Computed values

Calculations on a Si atom (bonded to 2 O at 1.62 to 1.63 Å and 2 Pt at 2.29 to 2.33 Å; 2.1 Å into the amorphous SiO2 from the electrode's outer plane) in a stack of amorphous SiO2 between Pt(111) electrodes with PBEsol ΔSCF on r²SCAN geometries (remark: atoms' shifts narrowly missed their lab check; one small model of the interface; the stack has a lower, rebuilt form; the shift's zero is unsure by a few tenths of an eV; the frozen core made Si's shifts 12% too large in test molecules) yield a core-level Si 2p binding-energy shift (relative to the mean line 3 to 5.5 Å from the metal in the amorphous SiO2) of -1.48 eV, an initial-state part of the Si 2p shift (relative to the mean line 3 to 5.5 Å from the metal in the amorphous SiO2) of -0.02 eV and a final-state (screening) part of the Si 2p shift (relative to the mean line 3 to 5.5 Å from the metal in the amorphous SiO2) of -1.46 eV.
Calculations on a Si atom (bonded to 2 O at 1.64 to 1.69 Å and 2 N at 1.69 to 1.77 Å; bonded to the added N; 1.7 Å into the amorphous Si4O5N2 from the interface) at an O vacancy with added NH (charge 0; 0.2 Å into the amorphous Si4O5N2 from the interface) in a stack of Si(001)–Si4O5N2 interface with r²SCAN ΔSCF on HSE06 geometries (remark: atoms' shifts narrowly missed their lab check; one small model of the interface; the frozen core made Si's shifts 12% too large in test molecules) yield a core-level Si 2p binding-energy shift (relative to the same atom without the defect) of -0.44 eV.
Calculations on a Si atom (bonded to 3 O at 1.59 Å and 1 Cl at 2.12 Å; bonded to the added Cl; 1.8 Å into the amorphous SiO2 from the interface) at an O vacancy with added Cl (charge +1; 0.4 Å into the amorphous SiO2 from the interface) in a stack of a-SiO2 on a-InGaZnO4 (model 2) with PBEsol ΔSCF on HSE06 geometries (remark: atoms' shifts narrowly missed their lab check; one small model of the interface; includes a wider rearrangement of the stack; the frozen core made Si's shifts 12% too large in test molecules) yield a core-level Si 2p binding-energy shift (relative to the mean line inside the amorphous SiO2 without the defect) of 0.85 eV, an initial-state part of the Si 2p shift (relative to the mean line inside the amorphous SiO2 without the defect) of 1.19 eV and a final-state (screening) part of the Si 2p shift (relative to the mean line inside the amorphous SiO2 without the defect) of -0.34 eV.
With r²SCAN ΔSCF on HSE06 geometries, we obtain for a Si atom (bonded to 1 H at 1.46 Å and 3 O at 1.62 to 1.64 Å; bonded to the added H; 2.0 Å into the amorphous SiO2 from the interface) at interstitial H (charge 0; spin moment 1 μB; 1.8 Å into the amorphous SiO2 from the interface) in a stack of SiO2 on Si0.5Ge0.5(001) strained to Si (remark: atoms' shifts narrowly missed their lab check; one small model of the interface; the alloy is an ordered stand-in; the mean of any spin-split line; the frozen core made Si's shifts 12% too large in test molecules) a core-level Si 2p binding-energy shift (relative to the same atom without the defect) of 0.18 eV.
Calculations on a Si atom (bonded to 3 O at 1.62 to 1.65 Å and 1 Si at 2.49 Å; 1.3 Å from the defect's centre; 3.8 Å into the amorphous SiO2 from the interface) at an O vacancy (charge 0; 3.9 Å into the amorphous SiO2 from the interface) in a stack of SiO2 layer on the 4H-SiC(11-20) surface with HSE06 ΔSCF (remark: atoms' shifts narrowly missed their lab check; one small model of the interface; the frozen core made Si's shifts 12% too large in test molecules) yield a core-level Si 2p binding-energy shift (relative to the same atom without the defect) of -0.57 eV.
With HSE06 ΔSCF, we obtain for a Si atom (bonded to 1 F at 1.59 Å, 1 O at 1.64 Å and 2 Si at 2.36 Å; bonded to the added F; 0.5 Å into the Si from the Si/SiO2 interface at the channel's lower face) at a Si dangling bond (backed by two Si and one O) with added F (charge 0; 0.2 Å into the amorphous SiO2 from the Si/SiO2 interface at the channel's lower face) in a stack of La-doped HfO2/SiO2 on Si(001) (remark: atoms' shifts narrowly missed their lab check; one small model of the interface; the frozen core made Si's shifts 12% too large in test molecules) a core-level Si 2p binding-energy shift (relative to the mean line inside the Si without the defect) of 1.99 eV.
Calculations on a Si atom (bonded to 4 O at 1.59 to 1.82 Å; 2.9 Å from the defect's centre; 6.1 Å into the amorphous SiO2 from the other interface) at an O vacancy (charge +2; 4.6 Å into the amorphous SiO2 from the interface) in a stack of amorphous SiO2 with an orthorhombic Hf0.5Zr0.5O2(100) overlayer with PBEsol ΔSCF on HSE06 geometries (remark: atoms' shifts narrowly missed their lab check; one small model of the interface; the alloy is an ordered stand-in; atoms move off their sites; the frozen core made Si's shifts 12% too large in test molecules; not converged with the cell's size) yield a core-level Si 2p binding-energy shift (relative to the mean line inside the amorphous SiO2 without the defect) of 1.42 eV and an initial-state part of the Si 2p shift (relative to the mean line inside the amorphous SiO2 without the defect) of 1.47 eV.
With HSE06 ΔSCF on r²SCAN geometries, we obtain for a silicon atom occupying a boron lattice site adjacent to a silicon atom occupying a boron lattice site in h-boron nitride (P63/mmc) (at the measured lattice, charge 0, atom: Si with 3 N at 1.74 to 1.75 Å and 1 B at 2.13 Å, part of the defect) (remark: such values missed their lab check; the frozen core may make Si's shifts 10 to 20% too large) a core-level Si 2p binding-energy shift (relative to Si on B's site at charge +1) of -2.64 eV.
Calculations on a Si atom (bonded to 1 H at 1.51 Å, 1 O at 1.65 Å and 2 Si at 2.39 to 2.42 Å; bonded to the added H; 0.1 Å into the Si from the interface) at an O vacancy with added 2 H (charge 0; at the interface) in a stack of Si(001)–HfO2 interface with PBEsol ΔSCF on HSE06 geometries (remark: atoms' shifts narrowly missed their lab check; one small model of the interface; the frozen core made Si's shifts 12% too large in test molecules) yield a core-level Si 2p binding-energy shift (relative to the mean line inside the Si without the defect) of 1.04 eV, an initial-state part of the Si 2p shift (relative to the mean line inside the Si without the defect) of 0.66 eV and a final-state (screening) part of the Si 2p shift (relative to the mean line inside the Si without the defect) of 0.38 eV.
With PBEsol ΔSCF on HSE06 geometries, we obtain for a Si atom (bonded to 1 Si at 2.36 Å and 2 Ge at 2.39 to 2.56 Å; 2.0 Å from the defect's centre; 3.5 Å into the Si0.5Ge0.5 from the interface) at a Ge vacancy (charge 0; 2.1 Å into the Si0.5Ge0.5 from the interface) in a stack of pseudomorphic Si0.5Ge0.5 on Si(001) (remark: atoms' shifts narrowly missed their lab check; one small model of the interface; the frozen core made Si's shifts 12% too large in test molecules) a core-level Si 2p binding-energy shift (relative to the same atom without the defect) of -0.03 eV, an initial-state part of the Si 2p shift (relative to the same atom without the defect) of 0.34 eV and a final-state (screening) part of the Si 2p shift (relative to the same atom without the defect) of -0.37 eV.
With HSE06 ΔSCF, we obtain for a Si atom (bonded to 2 O at 1.68 to 1.69 Å, 1 N at 1.71 Å and 1 Si at 2.36 Å; 1.4 Å from the defect's centre; 0.3 Å into the amorphous SiO2 from the interface) at an O vacancy (charge -2; 0.4 Å into the amorphous SiO2 from the interface) in a stack of SiO2 on Si3N4 (remark: atoms' shifts narrowly missed their lab check; one small model of the interface; the carrier is trapped on other atoms nearby; the frozen core made Si's shifts 12% too large in test molecules) a core-level Si 2p binding-energy shift (relative to the same atom without the defect) of -2.55 eV.
Calculations on a Si atom (bonded to 4 O at 1.57 to 1.79 Å; 3.3 Å from the defect's centre; 3.6 Å into the amorphous SiO2 from the interface) at an O vacancy (charge +2; 1.3 Å into the amorphous SiO2 from the interface) in a stack of a-SiO2/β-Ga2O3(-201) with PBEsol ΔSCF on HSE06 geometries (remark: atoms' shifts narrowly missed their lab check; one small model of the interface; includes a wider rearrangement of the stack; atoms move off their sites; the frozen core made Si's shifts 12% too large in test molecules) yield a core-level Si 2p binding-energy shift (relative to the same atom without the defect) of 0.96 eV, an initial-state part of the Si 2p shift (relative to the same atom without the defect) of 0.83 eV and a final-state (screening) part of the Si 2p shift (relative to the same atom without the defect) of 0.13 eV.
With PBEsol ΔSCF on HSE06 geometries, we obtain for a Si atom (bonded to 1 N at 1.75 Å, 1 S at 2.16 Å and 2 Si at 2.34 to 2.36 Å; bonded to the added S; 1.2 Å into the Si from the interface) at a regular Si-Si bond with added S (charge 0; 0.9 Å into the Si from the interface) in a stack of model of the nitrided Si(001)–SiO2 interface (remark: atoms' shifts narrowly missed their lab check; one small model of the interface; the frozen core made Si's shifts 12% too large in test molecules) a core-level Si 2p binding-energy shift (relative to the same atom without the defect) of 0.33 eV, an initial-state part of the Si 2p shift (relative to the same atom without the defect) of 0.23 eV and a final-state (screening) part of the Si 2p shift (relative to the same atom without the defect) of 0.10 eV.
With HSE06 ΔSCF on r²SCAN geometries, we obtain for a silicon atom occupying an yttrium lattice site adjacent to a vacant oxygen site in cubic yttrium(III) oxide (charge -1, on the Y site with 6 O at 2.25 to 2.33 Å, atom: Si with 2 O at 1.73 Å and 2 Y at 2.96 to 2.99 Å, part of the defect) (remark: such values missed their lab check; the frozen core may make Si's shifts 10 to 20% too large) a core-level Si 2p binding-energy shift (relative to Si on Y's site at charge +1) of -3.05 eV.
With r²SCAN ΔSCF, we obtain for a boron atom occupying a carbon lattice site adjacent to a chlorine atom occupying a carbon lattice site in 4H-silicon carbide (4H polytype, charge +2, on the C site with 4 Si at 1.88 to 1.90 Å and the C site with 4 Si at 1.89 Å, atom: Si with 2 C at 1.83 Å, 1 B at 1.85 Å and 1 Cl at 2.33 Å, 1.8 Å from the defect) (remark: such values missed their lab check; the frozen core may make Si's shifts 10 to 20% too large) a core-level Si 2p binding-energy shift (relative to the same site in the perfect crystal) of 0.70 eV, a core-level Si 2p binding-energy shift (relative to the mean over Si's sites in the perfect crystal) of 0.69 eV, an initial-state part of the Si 2p shift (relative to the same site in the perfect crystal) of 0.82 eV and a final-state (screening) part of the Si 2p shift (relative to the same site in the perfect crystal) of -0.12 eV.
Calculations on a Si atom (bonded to 1 F at 1.61 Å and 3 Si at 2.36 to 2.44 Å; bonded to the added F; 1.1 Å into the Si from the interface) at a Si dangling bond (backed by three Si) with added F (charge 0; 0.3 Å into the Si from the interface) in a stack of Si(001)–Si2N2O interface with PBEsol ΔSCF on HSE06 geometries (remark: atoms' shifts narrowly missed their lab check; one small model of the interface; the frozen core made Si's shifts 12% too large in test molecules) yield a core-level Si 2p binding-energy shift (relative to the mean line inside the Si without the defect) of 1.11 eV, an initial-state part of the Si 2p shift (relative to the mean line inside the Si without the defect) of 0.82 eV and a final-state (screening) part of the Si 2p shift (relative to the mean line inside the Si without the defect) of 0.29 eV.
Calculations on a silicon atom occupying a hafnium lattice site adjacent to a zirconium atom occupying a hafnium lattice site in monoclinic hafnium dioxide (charge 0, atom: Si with 4 O at 1.64 to 1.73 Å, part of the defect) with PBEsol ΔSCF on r²SCAN geometries (remark: such values missed their lab check; the frozen core may make Si's shifts 10 to 20% too large) yield a core-level Si 2p binding-energy shift (relative to Si on Hf's site at charge 0) of -0.03 eV.
With r²SCAN ΔSCF on HSE06 geometries, we obtain for a Si atom (bonded to 4 O at 1.58 to 1.68 Å; 0.7 Å into the amorphous SiO2 from the interface) in a stack of amorphous SiO2 on rutile SnO2(101) (remark: atoms' shifts narrowly missed their lab check; one small model of the interface; the frozen core made Si's shifts 12% too large in test molecules) a core-level Si 2p binding-energy shift (relative to the mean line inside the amorphous SiO2) of -0.47 eV.
Calculations on a Si atom (bonded to 1 H at 1.67 Å, 3 Si at 2.34 Å and 1 Ge at 2.59 Å; bonded to the added H; 7.8 Å into the Si0.75Ge0.25 from the other interface) at interstitial H (charge -1; 7.7 Å into the Si0.75Ge0.25 from the interface) in a stack of pseudomorphic Si/Si0.75Ge0.25(001) with PBEsol ΔSCF on HSE06 geometries (remark: atoms' shifts narrowly missed their lab check; one small model of the interface; the frozen core made Si's shifts 12% too large in test molecules) yield a core-level Si 2p binding-energy shift (relative to the mean line inside the Si0.75Ge0.25 without the defect) of -0.38 eV, an initial-state part of the Si 2p shift (relative to the mean line inside the Si0.75Ge0.25 without the defect) of -0.42 eV and a final-state (screening) part of the Si 2p shift (relative to the mean line inside the Si0.75Ge0.25 without the defect) of 0.04 eV.
Calculations on Si on Sb's site next to a vacancy of Sb in zinc-blende GaSb (F-43m) (charge 0, atom: Si with 4 Ga at 2.39 to 2.45 Å, part of the defect) with HSE06 ΔSCF on r²SCAN geometries (remark: such values missed their lab check; one k-point can split like atoms by about 0.3 eV; the frozen core may make Si's shifts 10 to 20% too large) yield a core-level Si 2p binding-energy shift (relative to Si on Sb's site at charge -1) of 0.30 eV.
Calculations on a Si atom (bonded to 3 O at 1.61 to 1.67 Å and 1 Si at 2.38 Å; 1.4 Å from the defect's centre; 0.9 Å into the amorphous SiO2 from the interface) at an O vacancy (charge 0; 1.9 Å into the amorphous SiO2 from the interface) in a stack of monoclinic HfO2(001)/amorphous SiO2 stack with HSE06 ΔSCF (remark: atoms' shifts narrowly missed their lab check; one small model of the interface; the frozen core made Si's shifts 12% too large in test molecules) yield a core-level Si 2p binding-energy shift (relative to the same atom without the defect) of -0.54 eV.
With r²SCAN ΔSCF, we obtain for La on Zr's site in ZrSiO4 (I41/amd) (charge -1, atom: Si with 4 O at 1.61 to 1.63 Å, 3.1 Å from the defect) (remark: such values missed their lab check; the frozen core may make Si's shifts 10 to 20% too large) a core-level Si 2p binding-energy shift (relative to the perfect crystal) of -0.45 eV, an initial-state part of the Si 2p shift (relative to the perfect crystal) of -0.45 eV and a final-state (screening) part of the Si 2p shift (relative to the perfect crystal) of 0.00 eV.
With HSE06 ΔSCF, we obtain for a Si atom (bonded to 1 H at 1.48 Å, 1 N at 1.80 Å and 2 Si at 2.41 to 2.47 Å; bonded to the added H; 0.5 Å into the Si from the interface) at interstitial H (charge -1; 1.0 Å into the Si from the interface) in a stack of Si(001)–Si3N4 interface (remark: atoms' shifts narrowly missed their lab check; one small model of the interface; the frozen core made Si's shifts 12% too large in test molecules) a core-level Si 2p binding-energy shift (relative to the same atom without the defect) of -0.23 eV.
With HSE06 ΔSCF, we obtain for a Si atom (bonded to 1 O at 1.66 Å and 3 Si at 2.38 to 2.47 Å; 2.0 Å from the defect's centre; 0.4 Å into the Si0.75Ge0.25 from the Si0.75Ge0.25/SiO2 interface at the channel's upper face) at an O vacancy with added F (charge -1; 0.6 Å into the amorphous SiO2 from the Si0.75Ge0.25/SiO2 interface at the channel's upper face) in a stack of HfO2/SiO2 on Si0.75Ge0.25(001) pseudomorphically strained to Si (remark: atoms' shifts narrowly missed their lab check; one small model of the interface; the alloy is an ordered stand-in; the frozen core made Si's shifts 12% too large in test molecules) a core-level Si 2p binding-energy shift (relative to the mean line inside the Si0.75Ge0.25 without the defect) of 0.57 eV.
Calculations on a Si atom (bonded to 3 Si at 2.32 to 2.36 Å and 1 Ge at 2.39 Å; 3.8 Å from the defect's centre; 7.8 Å into the Si0.75Ge0.25 from the interface) at a Ge vacancy (charge -1; spin moment 1 μB; 7.7 Å into the Si0.75Ge0.25 from the interface) in a stack of SiO2 on Si0.75Ge0.25(001) pseudomorphic to Si with r²SCAN ΔSCF on HSE06 geometries (remark: atoms' shifts narrowly missed their lab check; one small model of the interface; the alloy is an ordered stand-in; the mean of any spin-split line; the frozen core made Si's shifts 12% too large in test molecules) yield a core-level Si 2p binding-energy shift (relative to the mean line inside the Si0.75Ge0.25 without the defect) of -0.58 eV.
Calculations on a Si atom (bonded to 3 O at 1.65 to 1.70 Å and 1 Si at 2.41 Å; 1.2 Å from the defect's centre; 5.1 Å into the amorphous SiO2 from the electrode's outer plane) at an O vacancy (3.9 Å into the amorphous SiO2 from the electrode's outer plane) in a stack of amorphous SiO2 sandwiched between TaN(001) electrodes with 4.0 additional O atoms/nm² with PBEsol ΔSCF on r²SCAN geometries (remark: atoms' shifts narrowly missed their lab check; one small model of the interface; the frozen core made Si's shifts 12% too large in test molecules) yield a core-level Si 2p binding-energy shift (relative to the same atom without the defect) of -0.82 eV, an initial-state part of the Si 2p shift (relative to the same atom without the defect) of -0.15 eV and a final-state (screening) part of the Si 2p shift (relative to the same atom without the defect) of -0.67 eV.
With HSE06 ΔSCF on r²SCAN geometries, we obtain for a substitutional platinum atom adjacent to a substitutional antimony atom in silicon (charge -1, atom: Si with 1 Pt at 2.31 Å and 3 Si at 2.32 to 2.33 Å, 2.3 Å from the defect) (remark: such values missed their lab check; the ground state's spin is unsure; one k-point can split like atoms by about 0.3 eV; the frozen core may make Si's shifts 10 to 20% too large) a core-level Si 2p binding-energy shift (relative to the perfect crystal) of -1.07 eV.
Calculations on a Si atom (bonded to 1 H at 1.51 Å, 1 O at 1.67 Å and 2 Si at 2.35 to 2.37 Å; bonded to the added H; 0.5 Å into the Si from the interface) at an O vacancy with added 2 H (charge 0; 0.2 Å into the Si from the interface) in a stack of Si(001)–Al2O3 interface with HSE06 ΔSCF (remark: atoms' shifts narrowly missed their lab check; one small model of the interface; includes a wider rearrangement of the stack; the frozen core made Si's shifts 12% too large in test molecules) yield a core-level Si 2p binding-energy shift (relative to the same atom without the defect) of -1.21 eV.
With PBEsol ΔSCF on HSE06 geometries, we obtain for a Si atom (bonded to 3 N at 1.73 to 2.10 Å and 1 Ga at 2.53 Å; 2.5 Å from the defect's centre; 1.7 Å into the amorphous Si3N4 from the interface at the metal face (0001) of Al0.25Ga0.75N) at a Ga dangling bond (backed by three N) (charge -1; 0.5 Å into the Al0.25Ga0.75N from the interface at the metal face (0001) of Al0.25Ga0.75N) in a stack of Si3N4 on polar Al0.25Ga0.75N surfaces (remark: atoms' shifts narrowly missed their lab check; one small model of the interface; the defect has rebonded away from its first site; the frozen core made Si's shifts 12% too large in test molecules) a core-level Si 2p binding-energy shift (relative to the mean line inside the amorphous Si3N4 without the defect) of -0.85 eV, an initial-state part of the Si 2p shift (relative to the mean line inside the amorphous Si3N4 without the defect) of -0.26 eV and a final-state (screening) part of the Si 2p shift (relative to the mean line inside the amorphous Si3N4 without the defect) of -0.59 eV.
Calculations on a silicon atom occupying an aluminum lattice site adjacent to a silicon atom occupying an aluminum lattice site in aluminum nitride (charge 0, atom: Si with 3 N at 1.79 to 1.80 Å and 2 Al at 2.40 to 2.41 Å, part of the defect) with PBEsol ΔSCF on r²SCAN geometries (remark: such values missed their lab check; the frozen core may make Si's shifts 10 to 20% too large) yield a core-level Si 2p binding-energy shift (relative to Si on Al's site at charge +1) of -2.28 eV.
With HSE06 ΔSCF on r²SCAN geometries, we obtain for a silicon atom occupying an arsenic lattice site adjacent to a tellurium atom occupying an arsenic lattice site in gallium(III) arsenide (charge 0, atom: Si with 4 Ga at 2.36 to 2.38 Å, part of the defect) (remark: such values missed their lab check; one k-point can split like atoms by about 0.3 eV; the frozen core may make Si's shifts 10 to 20% too large) a core-level Si 2p binding-energy shift (relative to Si on Ga's site at charge +1) of -2.76 eV.
With PBEsol ΔSCF on HSE06 geometries, we obtain for a Si atom (bonded to 4 N at 1.66 to 1.76 Å; 3.4 Å from the defect's centre; 3.3 Å into the amorphous Si3N4 from the interface at the N face (000-1) of GaN) at an N vacancy (charge -1; 4.0 Å into the amorphous Si3N4 from the interface at the N face (000-1) of GaN) in a stack of Si3N4 on polar GaN surfaces (remark: atoms' shifts narrowly missed their lab check; one small model of the interface; a bond of the stack has broken; the frozen core made Si's shifts 12% too large in test molecules) a core-level Si 2p binding-energy shift (relative to the mean line inside the amorphous Si3N4 without the defect) of -0.92 eV, an initial-state part of the Si 2p shift (relative to the mean line inside the amorphous Si3N4 without the defect) of -0.88 eV and a final-state (screening) part of the Si 2p shift (relative to the mean line inside the amorphous Si3N4 without the defect) of -0.04 eV.